Calculated properties

Task: estimate the DFT-r2SCAN result for a Be<sub>2</sub>Te<sub>3</sub>Zn(010) slab in Cc, monoclinic (outermost layer ZnBeTe, subsurface Te, from the bulk band edges).
Answer: electron affinity (EA) 3.00 eV

Q: What does r2SCAN with HSE06 band edges give for Vac<sub>La</sub> in LaS<sub>2</sub> in Pnma, orthorhombic (remark: further charges may be stable)?
A: The number of unpaired electrons (q = -2) is 1 and the number of unpaired electrons (q = -3) is 0.00.

Q: What does r2SCAN with HSE06 band edges give for Vac<sub>Se</sub> in ordered MgSe<sub>0.5</sub>S<sub>0.5</sub> in P3m1, trigonal?
A: The ZPL (h⁺ capture at q = +1) is 1.95 eV, the E<sub>rel</sub> (h⁺ capture at q = +1) is 1.35 eV, the mean energy of the phonons coupled to hole capture by a centre of charge +1 is 25 meV, the Huang–Rhys factor (lower bound) for hole capture in the +1 charge state is 54.1 and the classical energy barrier for hole capture by multiphonon emission at charge +1 is 0.07 eV.

Q: What does r2SCAN+U give for the (100) surface of BaFe2(P2O7)F2 in Pmmn (ending in half a plane of Fe over 2 O)?
A: The outward displacement of the outermost Fe atoms relative to the slab centre is -0.56 Å.

Q: What does r2SCAN with HSE06 band edges give for Mg<sub>Li</sub> in Li<sub>5</sub>O<sub>5</sub>Ta in C2/m, monoclinic (4i site, fractional coordinates 0.29, 0, 0.15, growth regime where this defect forms most readily) (remark: further charges may be stable)?
A: The defect formation energy ΔH<sub>D</sub>,q (q = +1, E<sub>F</sub> = E<sub>V</sub>) is -3.62 eV and the defect formation energy ΔH<sub>D</sub>,q (q = 0, E<sub>F</sub> = E<sub>V</sub>) is 1.08 eV.

Q: What does DFT-HSE06 give for Vac<sub>Cd</sub> in ordered CdSe<sub>0.25</sub>S<sub>0.75</sub> in R3m, rhombohedral (3a (0, 0, 0)) (remark: further charges may be stable)?
A: The (2+/0) thermodynamic transition level above the valence band edge is 0.38 eV, the (2+/0) thermodynamic transition level below the conduction band edge is 1.34 eV, the (0/-) thermodynamic transition level above the valence band edge is 0.79 eV, the (0/-) thermodynamic transition level below the conduction band edge is 0.92 eV, the (-/2-) thermodynamic transition level above the valence band edge is 0.96 eV and the (-/2-) thermodynamic transition level below the conduction band edge is 0.75 eV.

Task: estimate the DFT-HSE06 result for a La<sub>4</sub>LiNiO<sub>8</sub>(131) slab in Cmmm, orthorhombic (outermost layer a half layer of O, subsurface 2 La, from the bulk band edges).
Answer: electron affinity (EA) 2.84 eV

Task: estimate the r2SCAN with HSE06 band edges result for Si<sub>P</sub> in MgP<sub>2</sub> in P4<sub>3</sub>2<sub>1</sub>2, tetragonal (Wyckoff 8b, (x, y, z) = (0.2, 0.72, 0.44)).
Answer: (+/0) thermodynamic transition level above the valence band edge 0.41 eV, (+/0) thermodynamic transition level below the conduction band edge 1.74 eV, (0/-) thermodynamic transition level above the valence band edge 1.19 eV and (0/-) thermodynamic transition level below the conduction band edge 0.97 eV

Q: What does DFT-HSE06 give for H<sub>i</sub> in FNa<sub>5</sub>O<sub>16</sub>Pr<sub>4</sub>Si<sub>4</sub> in I-4, tetragonal (remark: 4f levels left out)?
A: The (+/-) thermodynamic transition level above the valence band edge is 4.19 eV and the (+/-) thermodynamic transition level below the conduction band edge is 2.05 eV.

Task: estimate the DFT-r2SCAN result for a La<sub>6</sub>PtSn<sub>2</sub>(10-10) slab in P-62m, hexagonal (outermost layer La, subsurface Sn and La).
Answer: sphere-integrated magnetic moment of the topmost lanthanum atoms 0.11 μB

Q: What does r2SCAN with HSE06 band edges give for Cd on Ag's site in AgIr(SO4)2 in C2/m (remark: further charges may be stable)?
A: The FWHM at 300 K of the luminescence from hole capture by a centre of charge 0 is 0.68 eV.

Task: estimate the DFT-r2SCAN result for the (102) surface of Cu2GaBSe4 in I-4 (ending in Se over Cu2GaBSe2, from the bulk band edges).
Answer: electron affinity (EA) 3.82 eV

Q: What does r2SCAN+rVV10 with HSE06 band edges give for Nb<sub>Hf</sub> in HfI<sub>4</sub> in C2/c, monoclinic (at the defect's most favorable μ limit) (remark: further charges may be stable)?
A: The defect formation enthalpy with the Fermi energy at midgap is 1.62 eV.

Task: estimate the r2SCAN+rVV10 with HSE06 band edges result for Pr<sub>Sc</sub> in Sc<sub>2</sub>Se<sub>2</sub>Te in Immm, orthorhombic (at the defect's most favorable μ limit).
Answer: defect formation enthalpy with the Fermi energy at midgap 0.83 eV

Task: estimate the DFT-r2SCAN result for the Ga–In antisite pair in ordered In<sub>0.25</sub>Ga<sub>1.75</sub>O<sub>3</sub> in P-1, triclinic (charge: 0).
Answer: E<sub>f</sub> (close antisite pair) 0.19 eV

Q: What does DFT-r2SCAN give for a Cr<sub>5</sub>KS<sub>8</sub>(91-1) slab in C2/m, monoclinic (outermost layer Cr5KS8, subsurface Cr5KS8)?
A: The E<sub>surf</sub> is 0.90 J/m2.

Q: What does DFT-HSE06 give for O<sub>i</sub> in Bi<sub>3</sub>Ga<sub>5</sub>O<sub>12</sub> in Ia-3d, cubic (remark: further charges may be stable)?
A: The (0/2-) thermodynamic transition level above the valence band edge is 1.57 eV and the (0/2-) thermodynamic transition level below the conduction band edge is 2.84 eV.

Task: estimate the r2SCAN+rVV10 with HSE06 band edges result for S<sub>F</sub> in CH<sub>10</sub>AlFN<sub>2</sub>O<sub>6</sub>P<sub>2</sub> in Cmcm, orthorhombic (host decomposition products as atomic reservoirs).
Answer: defect formation enthalpy with the Fermi energy at midgap 3.23 eV

Task: estimate the DFT-r2SCAN result for a Cu<sub>4</sub>Sc<sub>3</sub>Si<sub>4</sub>(001) slab in Immm, orthorhombic (outermost layer a half layer of Sc, subsurface 2 Cu and, on the other side, outermost layer a half layer of Sc, subsurface ScSi<sub>2</sub>).
Answer: averaged surface energy E<sub>surf</sub> 1.75 J/m2 and tensile surface stress averaged over both faces and all in-plane directions 1.1 N/m

Q: What does DFT-HSE06 give for the F<sub>C</sub>-C<sub>Si</sub> complex in 4H-CSi in P6<sub>3</sub>mc, hexagonal?
A: The metastable (2-/3-) thermodynamic transition level above the valence band edge is 3.08 eV and the metastable (2-/3-) thermodynamic transition level below the conduction band edge is 0.06 eV.

Q: What does DFT-HSE06 give for a BaFe<sub>2</sub>O<sub>12</sub>Se<sub>4</sub>(001) slab in P2/c, monoclinic (outermost layer O (out of SeO), subsurface a half layer of Ba, Se (out of SeO) and O, from the bulk band edges)?
A: The electron affinity (EA) is 3.77 eV.

Task: estimate the DFT-HSE06 result for a CrF<sub>2</sub>O<sub>2</sub>(001) slab in P2<sub>1</sub>/c, monoclinic (outermost layer F, subsurface O, from the bulk band edges).
Answer: ionization potential (IP) 10.24 eV

Q: What does DFT-r2SCAN give for an Al<sub>4</sub>Ba<sub>3</sub>O<sub>9</sub>(100) slab in P-1, triclinic (outermost layer BaO, subsurface Ba)?
A: The outward displacement of the outermost Ba atoms relative to the slab centre is -0.34 Å and the outward displacement of the outermost O atoms relative to the slab centre is -0.08 Å.

Q: What does DFT-r2SCAN give for the (10-1) surface of Ba2Cu2Cd2S5 in C2/m (ending in Cd over S, from the bulk band edges)?
A: The electron affinity (EA) is 3.11 eV.

Q: What does DFT-HSE06 give for B on Mg's site next to N on O's site in MgO in Fm-3m (remark: B_Mg–N_O(+4) has rearranged away from the named sites; B_Mg–N_O(+4) may not be converged)?
A: The μ<sub>spin</sub>(q = +4) is 0 μB.

Q: What does RPA+ on r2SCAN's orbitals give for migration of the K interstitial in zinc-blende AsGa (charge state +1)?
A: The energy barrier for migration in three dimensions is 1.32 eV.

Task: estimate the r2SCAN with HSE06 band edges result for O<sub>N</sub> in Mo<sub>2</sub>N<sub>7</sub>Sr<sub>5</sub> in P-1, triclinic (2i site at (0.47, 0.35, 0.42)) (remark: further charges may be stable).
Answer: ZPL (h⁺ capture at q = 0) 1.53 eV, E<sub>rel</sub> (h⁺ capture at q = 0) 0.64 eV, mean energy of the phonons coupled to hole capture by a centre of charge 0 70 meV, Huang–Rhys factor (lower bound) for hole capture in the 0 charge state 9.2, classical energy barrier for hole capture by multiphonon emission at charge 0 0.30 eV and luminescence band maximum for radiative capture of a hole by the defect with charge 0 0.88 eV

Task: estimate the DFT-HSE06 result for Ta on Hf's site next to interstitial H in HfO2 in Pca21 (remark: shallow levels aren't counted).
Answer: highest stable charge state 2 e

Task: estimate the DFT-r2SCAN result for a random alloy of LaPd2GaSb in P4/nmm.
Answer: ΔE<sub>f</sub> -0.93 eV atom⁻¹

Q: What does DFT-r2SCAN give for a CuGa<sub>4</sub>RhSc<sub>2</sub>(102) slab in Amm2, orthorhombic (outermost layer Sc, subsurface 2 Ga and, on the other side, outermost layer Sc, subsurface Ga)?
A: The averaged surface energy E<sub>surf</sub> is 1.52 J/m2 and the tensile surface stress averaged over both faces and all in-plane directions is 1.5 N/m.

Q: What does DFT-r2SCAN give for a CuP<sub>2</sub>PtSr<sub>2</sub>(10-11) slab in P-6m2, hexagonal (outermost layer Sr, subsurface Pt)?
A: The work function φ is 2.67 eV.

Q: What does r2SCAN+rVV10 with HSE06 band edges give for Vac<sub>Te</sub> in Bi<sub>2</sub>O<sub>10</sub>Te<sub>2</sub>W in C2/c, monoclinic (at the defect's most favorable μ limit) (remark: further charges may be stable)?
A: The defect formation energy ΔH<sub>D</sub>,q (q = +2, E<sub>F</sub> = E<sub>V</sub>) is 3.17 eV, the defect formation energy ΔH<sub>D</sub>,q (q = +1, E<sub>F</sub> = E<sub>V</sub>) is 3.59 eV, the defect formation energy ΔH<sub>D</sub>,q (q = 0, E<sub>F</sub> = E<sub>V</sub>) is 4.79 eV, the defect formation energy ΔH<sub>D</sub>,q (q = -1, E<sub>F</sub> = E<sub>V</sub>) is 6.53 eV, the defect formation energy ΔH<sub>D</sub>,q (q = -2, E<sub>F</sub> = E<sub>V</sub>) is 8.39 eV and the defect formation energy ΔH<sub>D</sub>,q (q = -4, E<sub>F</sub> = E<sub>V</sub>) is 11.23 eV.